{"compound": "Ni7Au", "space_group": "Fm-3m", "system": "+3% shear strain between [110] and [001]", "method": "EAM (force field)", "strain energy per atom [meV per atom]": 3.282, "τ [GPa]": 3.002}
{"compound": "LaMnRuSi₂", "space_group": "I4̄m2", "system": "-1.5% uniaxial strain along [100]", "method": "r2SCAN", "density of states within about 0.2 eV of the Fermi energy [states/eV per atom]": 0.307, "DOS spin polarization near E_F [%]": 32.24, "largest local spin magnetic moment μ_spin [μ_B]": 3.104}
{"compound": "ordered Ga₀.₂₅Al₀.₇₅N", "space_group": "P4̄3m", "method": "PBE", "remark": "without LO-TO splitting", "maximum zone-center phonon frequency (no LO-TO splitting) [1/cm]": 692}
{"compound": "I₆SbTl₃", "space_group": "Fm3̄m", "system": "at 6 GPa", "method": "PBE", "mean atomic volume [A^3/atom]": 38.7}
{"compound": "ordered Ga₀.₃₇₅Al₀.₆₂₅N", "space_group": "P3m1", "system": "P3m1 order with 25% unlike pairs", "method": "SevenNet-0 (machine-learned potential)", "ΔE_f [eV/atom]": -1.10}
{"compound": "W2TeO9", "space_group": "Cmmm", "method": "PBEsol", "remark": "doubtful", "CBM effective mass [mₑ]": 0.24}
{"compound": "As₂NaSn₂", "space_group": "R3̄m", "method": "r²SCAN+D3(BJ)", "density of states within about 0.2 eV of the Fermi energy [states/eV per atom]": 0.291}
{"compound": "copper(I) gallium oxide (CuGaO₂)", "space_group": "P4mm", "method": "WC", "calculated energy gap [eV]": 0.00, "observed": "CuGaO2 (phase not stated): optical gap 3.6 eV (direct absorption edge, at F and L points)"}